Calculations on Ge₂As₂O₇ (P1̄, triclinic) with DFT (r2SCAN) yield a formation energy from the elements of -1.49 eV/atom.

With DFT (r2SCAN), we obtain for NiPtSn (P6₃/mmc, hexagonal) a formation energy from the elements of -0.25 eV/atom.

With DFT (r2SCAN), we obtain for SrCa₂(O₂)₃ (C2/c, monoclinic) a formation energy from the elements of -2.12 eV/atom.

Calculations on Hf2N2S (P-3m1) with r²SCAN+rVV10 yield a formation energy from the elements of -2.04 eV/atom.

With DFT (r2SCAN), we obtain for Mg₁₀Zn₁₀Ge₂Si₁₈AsN₃₉ (P1, triclinic) a formation energy from the elements of -1.06 eV/atom.

Calculations on CeCmO₄ (P4/nmm, tetragonal) with DFT (r2SCAN) yield a formation energy from the elements of -3.37 eV/atom.

Calculations on BeGaPTe (R3m) with r²SCAN+rVV10 yield a formation energy from the elements of -0.47 eV/atom.

Calculations on SrIr₄Al₂Si₂ (P4/nmm, tetragonal) with DFT (r2SCAN) yield a formation energy from the elements of -0.98 eV/atom.

With r²SCAN+U, we obtain for Sm₂MnScO₆ (P2₁/c, monoclinic) a formation energy from the elements of -3.43 eV/atom.

Calculations on AgReO3 (F-43m) with DFT (r2SCAN) yield a formation energy from the elements of -1.19 eV/atom.

Calculations on K2OsF6 (P-3m1) with DFT (r2SCAN) yield a formation energy from the elements of -2.52 eV/atom.

Calculations on NaBa₂La(CN₂)₄ (P422, tetragonal) with DFT (r2SCAN) yield a formation energy from the elements of -0.85 eV/atom.

With DFT (r2SCAN), we obtain for Ta₂CN (P4/mmm, tetragonal) a formation energy from the elements of -0.84 eV/atom.

Calculations on LiLa2SbO6 (P21/c) with DFT (r2SCAN) yield a formation energy from the elements of -2.87 eV/atom.

With r²SCAN+rVV10, we obtain for MnAt₂ (P3̄m1, trigonal) a formation energy from the elements of -0.58 eV/atom.

With hybrid DFT (HSE06), we obtain for Pd₂Sc₂₃Ga₇O₄₈ (P1, triclinic) a formation energy from the elements of -3.11 eV/atom.

Calculations on Zr₃BeSi₃ (Cmcm, orthorhombic) with DFT (r2SCAN) yield a formation energy from the elements of -0.83 eV/atom.

Calculations on Y₆Pt₇Cu (R3̄, rhombohedral) with DFT (r2SCAN) yield a formation energy from the elements of -1.18 eV/atom.

Calculations on half-Heusler HfRhAs (F-43m) with DFT (r2SCAN) yield a formation energy from the elements of -1.07 eV/atom.

Calculations on Ge(CN₂)₂ (P4̄n2, tetragonal) with DFT (r2SCAN) yield a formation energy from the elements of 0.21 eV/atom.

With r²SCAN+rVV10, we obtain for CsCl-type NaH a formation energy from the elements of -0.16 eV/atom. Experiment gives NaH (rock-salt, Fm-3m) a formation enthalpy of -56.3 kJ/mol (298 K).

With hybrid DFT (HSE06), we obtain for Mg₅Mn₂O₈ (Immm, orthorhombic) a formation energy from the elements of -2.48 eV/atom.

Calculations on NaCo₃Ge₄ (R3̄m, rhombohedral) with DFT (r2SCAN) yield a formation energy from the elements of -0.03 eV/atom.

With HSEsol, we obtain for TlAg₁₆Al₇B₈Se₃₂ (P4̄, tetragonal) a formation energy from the elements of -0.42 eV/atom.

With DFT (r2SCAN), we obtain for W₃B₂C₂ (P6₃/mmc, hexagonal) a formation energy from the elements of -0.15 eV/atom.

Calculations on Cr₅Se₈ (C2/m, monoclinic) with DFT (r2SCAN) yield a formation energy from the elements of -0.79 eV/atom.

With hybrid DFT (HSE06), we obtain for CdZnGe2As4 (I-42m) a formation energy from the elements of -0.13 eV/atom.

With DFT (r2SCAN), we obtain for Ni₇CuGe₂Si₂ (P6̄2m, hexagonal) a formation energy from the elements of -0.36 eV/atom.

Calculations on YNi₂ (P6/mmm, hexagonal) with DFT (LDA) yield a formation energy from the elements of -0.39 eV/atom.

Calculations on Ba₃Si₄Se (Pnma, orthorhombic) with DFT (r2SCAN) yield a formation energy from the elements of -0.93 eV/atom.

Calculations on NiGaGe (Cmce) with DFT (r2SCAN) yield a formation energy from the elements of -0.24 eV/atom.

Calculations on LiBiO₂(OH)₂ (P2₁/c, monoclinic) with r²SCAN+rVV10 yield a formation energy from the elements of -1.29 eV/atom.